Simulation summary

ε-Au3In, a < b setting by r2SCAN+SOC + Boltzmann transport (remark: the same calculation in r2SCAN missed its lab check) => ρ_ph along the a axis at 673 K 26.4 μΩ-cm, phonon-limited electrical resistivity along b at 673 K 36.5 μΩ-cm, phonon-limited electrical resistivity along c at 673 K 36.6 μΩ-cm, phonon-limited electrical resistivity at 673 K, averaged over directions 32.4 μΩ-cm
monolayer SnTe in the SnS structure, under -1% biaxial strain, relaxed from a polar initial structure by DFT (LDA) (remark: not checked against measurements; it has no polar well) => armchair lattice parameter a_ac 4.392 Å, lattice constant along the zigzag direction 4.392 Å, separation of the two outermost atomic planes 3.15 Å, polar metal displacement (armchair direction) 0.000 Å, in-plane 2D stress along armchair (negative if compressive) -0.86 N/m, zigzag-direction 2D stress (positive in tension) -0.86 N/m
reaction Mo(PhMe)* → Mo* + PhMe* on Mo(110) by harmonic transition-state theory on r2SCAN+rVV10//rev-vdW-DF2 (remark: the same calculation in rev-vdW-DF2 missed its lab check on barriers) => decadic logarithm of the forward rate coefficient in s⁻¹ at 200 °C 7.9, decadic logarithm of the forward rate coefficient in s⁻¹ at 300 °C 8.8, decadic logarithm of the forward rate coefficient in s⁻¹ at 400 °C 9.5, log10 of the reverse rate constant in s⁻¹ at 300 °C, per site at unit coverages 8.6
H-covered pseudomorphic Si0.5Ge0.5(001)-2×1 with the in-plane lattice of Si, film strain −2.0%, reaction Si2H6(g) + H* → SiH3* + SiH4(g) (exchange with a surface group; the molecule's Si atom gives one of its own H atoms to the leaving group, and takes the surface's) at a surface Si atom, A = 2.36 nm² per surface cell by ωB97M-V//r2SCAN+rVV10 (remark: not checked against measurements; one random arrangement of the alloy) => activation barrier relative to the adsorbed state 1.91 eV, transition state energy with respect to the isolated reactants 1.41 eV, backward barrier from the adsorbed products 1.95 eV, effective energy barrier including the desorption step (largest climb from any state to any later state) 1.91 eV
amorphous In-Ga-Zn oxide (In:Ga:Zn = 1:1:4), Ga atom (bonded to 4 O; 2.75 Å from the defect) at interstitial H (charge +1; as a hydroxyl; nearest metals Zn at 2.3 Å, Zn at 2.5 Å, Zn at 2.5 Å, In at 2.6 Å and Ga at 2.7 Å) by DFT (r2SCAN) (remark: not checked against measurements; a learned potential made the glass; without the cell's charged background, about 0.2 eV higher per unit of positive charge; with the core hole its sign may differ) => initial-state Ga 1s binding energy relative to the average for gallium in the defect-free film 0.12 eV, initial-state ΔBE(Ga 1s) vs. the same atom without the defect 0.06 eV
B2 LaTl, crystal structure from r2SCAN by DFT (r2SCAN) => product of bulk resistivity and electron mean free path, ρ₀λ, for constant mean free path 24.5 ×10⁻¹⁶ Ω m²
ligand-exchange equilibrium [Hf(OH)2(H2O)6]²⁺ + C5H8O2 ⇌ [Hf(C5H7O2)(OH)(H2O)4]²⁺ + 3 H2O in water, ligand, in any protonation state: acetylacetonate by ωB97M-V/C-PCM//B3LYP-D4 with no outer waters (remark: not checked against measurements, and ωB97M-V/SMD's mean absolute error on binding constants is 8.1 log units) => logarithmic equilibrium constant log K at 25 °C 9.7
Y2O3(111) (bixbyite, fluorinated, 3.1 bridging F/nm²), etch step HBr(g) → Br (on 3 Y) + H (on 1 O) (HBr splitting its H-Br bond, starting over Y and O), simulation cell of 1.94 nm² by HSE06-D3(BJ)//r2SCAN+rVV10 => calculated pre-reaction bandgap of the thin slab with surface states 5.15 eV, highest occupied level of the slab relative to the vacuum level before reaction -6.79 eV, vacuum-aligned LUMO level of the starting slab -1.63 eV, calculated E_g of the thin slab with adsorbed products, surface states included 5.20 eV
SrTiO3 (perovskite, 4 f.u. cell, 1 Zr in place of Ti), (111)-oriented P1 film, misfit strain u_m = -2%, pseudocubic lattice vectors ordered a ≤ b ≤ c by PBEsol on r2SCAN+rVV10 geometries (remark: not checked against measurements; for one orientation of the dopants) => site-averaged aa component of the Ti Born effective charge tensor 6.85 e, average Z*_bb(Ti) 6.90 e, Born effective charge along c averaged over all Ti ions 6.54 e, site-averaged aa component of the O Born effective charge tensor -3.08 e, average Z*_bb(O) -3.10 e, Born effective charge along c averaged over all O ions -3.05 e
a free-standing (110) film of 2 cation layers cut from non-polar orthorhombic (Pbcn) HfO2, indexed on a 4.9 × 5.7 × 5.2 Å cell, bare by one-shot HSE06 on r2SCAN+rVV10 orbitals and geometries (remark: not checked against measurements; the k-mesh can miss a band edge) => ionization energy averaged over both surfaces 7.81 eV, electron affinity E_vac − E_C (avg. of both sides) 1.67 eV, calculated band gap (counting any surface states) 6.14 eV
gaseous SnH2Ph⁺, singlet, cation of: dihydrido(phenyl)tin by ωB97X-D3(BJ) => Sn–H distance (center to ligand) 1.686 Å, Sn–C distance (center to ligand) 2.040 Å, angle between the Sn–C and Sn–H bonds 121 °, H–Sn–H valence angle 118 °
β-Ga2O3 (C2/m), interstitial N, charge +1, spin 1, about Cs symmetry, nucleus: O with 3 Ga at 1.84 to 1.92 Å, 2.69 Å from the atom with the most spin, mean of 2 alike by r2SCAN on HSE06 geometries => ¹⁷O quadrupole coupling constant 6.67 MHz, net spin within the atom's Voronoi cell 0.032 electrons
first intermediate in the aqueous cleavage of the Si-H bond of Si(SiH3)(NH2)(OH)-H (a cluster model of silicon with nitrogen) by HF2⁻, 3 further explicit waters, etchant at 1 mol/L, associative path; at this point: adduct by B3LYP-D4/C-PCM => Si–H(leaving group) distance 1.485 Å, new-bond length d(Si–F) 1.745 Å, angle between the newly bound group and the leaving group at the reaction center 92 °
O guest atom in an interstitial hole of the asymmetric 22° (10 -9 -1 7)/(5 -11 6 7) grain boundary of A3 (hcp) Ru, stability rank 85 (of 136 sites, from the most stable down) by ML interatomic potential, 0.84 solute atoms per nm² of area by LAK + Landauer transport (remark: the same calculation in r2SCAN missed its lab check on pure metals' clean boundaries) => added area-specific resistance vs. the undoped boundary 0.059 fΩ m², AR 0.723 fΩ m², average electron reflection coefficient, incident from the (10 -9 -1 7) grain 53.0 %, average electron reflection coefficient, incident from the (5 -11 6 7) grain 54.1 %, area-normalized Landauer conductance 0.7402 ×10¹⁵ S/m²
Al(C2H5)Cl2 adspecies on the Al termination of Al3Ta(110) by rev-vdW-DF2 (remark: this method missed its lab check) => adsorption energy ΔE_ads (exothermic negative) -2.07 eV, ΔE_f [Al(s), CH4(g), HCl(g), H2(g) reference] -2.83 eV
amorphous InGaZnO4 quenched at 3 K/ps, Ga atom (bonded to 6 O; 3.91 Å from the defect) at an O vacancy (charge +2; the missing O was bonded to 1 In, 1 Ga and 1 Zn; nearest metals Ga at 2.2 Å, In at 2.3 Å, Zn at 2.3 Å, Zn at 2.7 Å and Zn at 3.2 Å) by DFT (r2SCAN) (remark: such values missed their lab check; a learned potential made the glass) => quadrupole interaction constant C_Q of the ⁷¹Ga nucleus 8.9 MHz, η (EFG) 0.75
SiH3N(C(CH3)(NCH3))(CH3) adsorbed on Ru/Si-terminated CsCl-type RuSi(110) by RPBE//rev-vdW-DF2 (remark: the same calculation in rev-vdW-DF2 missed its lab check; some starts fell apart, so it may be short-lived) => adsorption energy ΔE_ads (exothermic negative) -0.76 eV, E_f (vs. CH4(g), NH3(g), SiH4(g), H2(g)) 4.51 eV
adsorbate-free CoSi2(111) cut to expose an intact Si-Co-Si sandwich layer, N atom (in C4H12NSi; bonded to 2 C and Si, and to Si of the surface) of reacted SiH3(NEt2) (split into C4H12NSi (on Co and Si) and H (on Co and Si)), surface coverage 0.91 nm⁻² by r2SCAN ΔSCF on r2SCAN+rVV10 geometries (remark: not checked against measurements; other products may be lower) => core-level N 1s binding-energy shift (relative to N bonded to 2 C and Si in gaseous SiH3(NEt2), after adding the adsorbate-free surface's work function) 0.40 eV, initial-state part of the N 1s shift (relative to N bonded to 2 C and Si in gaseous SiH3(NEt2), after adding the adsorbate-free surface's work function) 3.08 eV, final-state (screening) part of the N 1s shift (relative to N bonded to 2 C and Si in gaseous SiH3(NEt2), after adding the adsorbate-free surface's work function) -2.68 eV
aluminum arsenide, interstitial Cu atom by DFT (r2SCAN) => closest copper–aluminum distance, charge state -1 2.41 Å
bare, distorted (100) surface of cubic TaN, reacted H2O (split into OH (on Ta) and H (on N)), surface coverage 0.65 nm⁻² by r2SCAN on r2SCAN+rVV10 geometries (remark: the thin slab distorts; the surface is metastable, as it has a lower form; other products may be lower) => work function of the adsorbate-covered surface 3.33 eV
RuAl(110) (clean surface), surface Ru atom (bonded to 6 Al and 4 Ru, and to F of the adsorbate; level with the adsorbate-free surface's top heavy atom; one of 2 alike) beside reacted F2 (split into 2 × F (on Al and Ru)), surface coverage 1.00 nm⁻² by PBEsol ΔSCF on r2SCAN+rVV10 geometries (remark: its lab check passed, but had no case like this; its calibration, in a metal, may not carry over; other products may be lower) => Ru 3d5/2 BE (vs. E_F, one-point calibration to experiment) 278.57 eV
N DB with three Ga back bonds near the Si3N4/Al0.25Ga0.75N interfaces on the polar faces, 0.9 Å into the Al0.25Ga0.75N from interface 2, the N face, (000-1), of Al0.25Ga0.75N against Si3N4, total charge 0, reaction: N• + H2 → N-H + H by HISS (remark: one path at one site in one model; the released atom ends up bonded, not free; the start is hardly a minimum; not checked against measurements) => forward barrier height 0.10 eV, total-energy change from initial to final state -1.09 eV
B2H6 on bare low-quartz SiO2(0001) with siloxane bridges, molecular adsorption, coverage 0.70 nm⁻² by r2SCAN+rVV10 => net atoms-in-molecules (Bader) charge on the adsorbate 0.00 e, change in vacuum level on adsorption 0.02 eV
gas-phase reaction AlH(CH3)Cl → AlCl + CH4 by transition-state theory on CCSD(T)//PBE0-D3(BJ) with Lindemann falloff (remark: the same calculation in ωB97M-V missed its lab check on main-group rates) => common logarithm of the gas-phase rate coefficient in s⁻¹ at 300 °C, N2 pressure 100 Pa -17.1
conversion of CH* + O* to OH* + C* on the Pt(111) slab by r2SCAN+rVV10//rev-vdW-DF2 (remark: the same calculation in rev-vdW-DF2 missed its lab check) => activation barrier from reactants adsorbed at infinite separation 2.14 eV
single Pt atom on suspended single-layer InSe with one V_Se in the top face, adsorbed from above, 63-atom sheet supercell by r2SCAN+rVV10 => HOMO energy relative to the vacuum level on the atom's side -6.21 eV, LUMO level, with the atom-side vacuum level as zero -4.02 eV
polar Pca2₁ phase of HfO2 with 3.12 cat.% Ba and compensating vacancies on 1.56% of O sites, coherently strained (111) film, +1% biaxial, disorder represented by one Hf31BaO63 quasirandom cell, single ferroelectric domain, 1-axis long, 3-axis parallel to the fluorite-referenced polarization by DFT (r2SCAN) (remark: not checked against measurements) => elastic constant C44 90 GPa, elastic constant C55 76 GPa, elastic constant C66 114 GPa
cubic indium oxide, defect pair of an interstitial H atom and Zn at the In position, charge +1, spin 1/2, on the In site with 6 O at a mean 2.19 Å, about C1 symmetry, nucleus: In with 6 O at 2.12 to 2.27 Å, 2.27 Å from the atom with the most spin by PBEsol on HSE06 geometries => quadrupolar coupling constant C_Q of ¹¹⁵In 159 MHz, net spin within the atom's Voronoi cell -0.004 electrons
prereaction complex for Si(CH3)3(OCH3)(g) + Si(O)(OSiH3)3(g) → Si(CH3)3(OCH2)(g) + Si(OH)(OSiH3)3(g), doublet; second reactant: a molecular model of a non-bridging oxygen, which is an Si-O radical; surface modeled: silica by r2SCAN-D4//ωB97X-D3(BJ) (remark: not checked against measurements) => relative enthalpy at 298 K (vs. separated reactants) -47.4 kJ/mol
zinc-blende InP (F-43m), As on In's site, charge +2, no free-carrier scattering, 1e20 defects/cm³, 300 K, relaxation-time approximation by PBEsol (partly with r2SCAN force constants) + T-matrix and Boltzmann transport (remark: the same calculation in r2SCAN missed its lab check on dopants that give free carriers; the defect's scattering is probably a little low) => phonon frequency at 50% cumulative lattice thermal conductivity 1.2 THz, cutoff phonon mean free path for 50% accumulation of κ_lat 610 nm
alpha-alumina (R-3c, No. 167), C at the O position, charge +3, spin 1/2, about C1 symmetry, nucleus: O with 4 Al at 1.85 to 1.97 Å, 2.52 Å from the atom with the most spin by hybrid DFT (HSE06) => ¹⁷O A-tensor eigenvalue of smallest magnitude -8.03 MHz, intermediate-magnitude principal value of the ¹⁷O hyperfine tensor -8.15 MHz, largest-magnitude principal value of the ¹⁷O hyperfine tensor -31.0 MHz, core-polarisation term of the isotropic ¹⁷O HFCC 5.86 MHz
otherwise H-covered Si(001)-2×1, band of the antisymmetric As-H stretch of AsH2 bonded to Ge (one mode per cell) at the reacting site after the step AsH3(g) → AsH2* + H* (at the two atoms of one dimer (bare Ge and bare Ge)), 2.4 nm² cell by DFT-PBEsol (remark: not checked against measurements; the product may have lower forms; rough, from few k-points) => integrated IR absorption intensity per cell, summed over both in-plane polarisations 47 km/mol